First-principles data

optB88-vdW predicts that Hf3TiN4 [Pm-3m] has a density of states within about 0.4 eV of the Fermi level of 0.387 states/eV per atom.